- AlGa₅P₄As₂ in Cm, No. 8: PET-OMat-S (machine-learned potential) lowest optical phonon at the zone centre (negative if imaginary) 69.31 cm⁻¹
- Ta₂PtTe₅Se in Cm, No. 8: optPBE-vdW (remark: doubtful: it includes the strain energy of another functional's geometry) energy of mixing from PtTa2Se6 and PtTa2Te6 in the C2/m structure 5.745 meV/atom
- Sc₆As₅Te in C2/m, No. 12, Y_Sc (site 2 of 2), 1 in every 18 substituted: HSE06 density of states within about 0.4 eV of the Fermi level 0.177 states/eV per atom
- Ga₂Cu₃NiHf₂ in P3m1, No. 156: MACE-MPA-0 (machine-learned potential) energy of formation -0.39 eV/atom
- diamond-cubic germanium: PBEsol+D3 calculated gap between filled and empty levels 0.000 eV
- Rh₆Hf₂C (111) in Fm3̄m, No. 225, 9.2 Å thick film: HSE06 work function 5.12 eV
- Heusler AlNi₂Sc (110), 8.5 Å thick film: PBEsol density of states within about 0.2 eV of the Fermi level 0.665 states/eV per atom
- AuAgK₂S₂ in C2/m, No. 12: PBEsol bulk modulus 18 GPa
- PbSnLa₂O₂ in P4mm, No. 99: rev-vdW-DF2 volume 23.6 Å³/atom
- HgCd₂SeTe₂ in I4̄m2, No. 119: PET-OMat-S (machine-learned potential) shear modulus (Hill average) 14.16 GPa, Young's modulus (Hill average) 37.67 GPa, Poisson's ratio (Hill average) 0.330, longitudinal speed of sound in a polycrystal 3.017 km/s, transverse speed of sound in a polycrystal 1.520 km/s, elastic Debye temperature 156.2 K
- Si2GeSn in P3m1, Sb substituting for Sn (next to 3 Ge and 1 Si), 1 in 12: r2SCAN+SOC (remark: doubtful) substitution energy 0.50 eV
- Ti5O9 in P-1, Co substituting for Ti (site 5 of 6), 1 in 10: PBEsol density of states within about 0.4 eV of the Fermi level 0.420 states/eV per atom, spin polarisation near the Fermi level -21.85 %, net spin moment of the cell 1.716 μB, largest spin moment on one atom 1.809 μB
- PoGa₂Se₄ (100) in I4/m, No. 87, 7.5 Å thick film: LDA electron affinity 4.41 eV
- HfNi2Si2 in I4/mmm: r2SCAN lattice constant a 3.723 Å, lattice constant c 9.629 Å
- BiPt₁₄Si₂₀ in P1, No. 1, distant pair: PET-OMAD-S (machine-learned potential) (remark: doubtful: the cells may differ in a second way, such as a distortion that only some of them made, so their differences needn't come from the stated change) interaction energy of the pair (negative for attraction) 0.145 eV
- Ag2Sn in I4/mmm, (100) surface, 3.6 Å film: r2SCAN+SOC (remark: doubtful: it includes the strain energy of another functional's geometry) surface energy 0.70 J/m2
- GaScMg in P6₃/mmc, No. 194, neutral V_Ga, 36-atom host supercell, chemical potentials taken from the elemental phases: r2SCAN defect formation energy 2.47 eV
- CuBa₂Ge₃ in Fmmm, No. 69, neutral V_Ge (site 1 of 2), 24 atoms/cell: r2SCAN density of states within about 0.4 eV of the Fermi level 0.368 states/eV per atom
- Ba₆NO₃F₂ in C2/m, No. 12, neutral V_Ba (site 2 of 2), 36-atom host supercell, chemical potentials taken from the elemental phases: r2SCAN defect formation energy 0.72 eV
- TaS2, As substituting for S in a sheet, 1 in 24: r2SCAN+SOC density of states within about 0.4 eV of the Fermi level 0.431 states/eV per atom
- TaZrSi in P6̄2m, No. 189: PET-OMAD-S (machine-learned potential) volume 17.6 Å³/atom
- Pd₆Ti₂HfZr₃ in Cmmm, No. 65: r2SCAN+SOC calculated band gap 0.00 eV
- Ni₈Co₄FeMn in Cm, No. 8: r2SCAN density of states within about 0.4 eV of the Fermi level 0.975 states/eV per atom, spin polarisation near the Fermi level -68.32 %, largest spin moment on one atom 3.365 μB, energy of mixing from FeCo2Ni4 and MnCo2Ni4 in the R3m structure 0.078 meV/atom
- Bi₂MgF₁₂ in P1̄, No. 2, O_F (site 4 of 6), 1 in every 24 substituted: r2SCAN+D3(BJ)-ATM net spin moment of the cell 1 μB, largest spin moment on one atom 0.910 μB
- Ba5As2P in Ama2: PBEsol (remark: doubtful: the cell and its end members may not have kept one structure) energy of mixing from Ba5As3 and Ba5P3 in the P63/mcm structure 1.884 meV/atom
- D019 Fe3Ga in P63/mmc, (10-10) surface, 4.4 Å film: r2SCAN work function 4.73 eV
- RbMnAs in P4/nmm, neutral Rb vacancy, 24-atom cell, from the pure elements: HSE06 (remark: doubtful: it includes the strain energy of another functional's geometry) defect formation energy 1.24 eV
- TaRu3Si2 in P4/mmm: r2SCAN+SOC density of states within about 0.2 eV of the Fermi level 0.503 states/eV per atom
- V₂TiWO₈ in Cmmm, No. 65, Fe_V, 1 in every 4 substituted: PBEsol (remark: doubtful) density of states within about 0.4 eV of the Fermi level 0.480 states/eV per atom, spin polarisation near the Fermi level 4.37 %, net spin moment of the cell 5.763 μB, largest spin moment on one atom 3.418 μB
- Mg4Zn4TeSSe6 in Cm: vdW-DF2 (remark: doubtful: it includes the strain energy of another functional's geometry) energy of formation -1.03 eV/atom
- AlLiP₂S₆, ultrathin sheet: r2SCAN electron affinity 3.46 eV
- actinium oxybromide in P4/nmm, No. 129, Se_Br, 12.5% Se doping: HSE06 calculated widest gap near the Fermi level 3.330 eV, calculated gap between filled and empty levels 1.401 eV, net spin moment of the cell 1 μB, largest spin moment on one atom 0.488 μB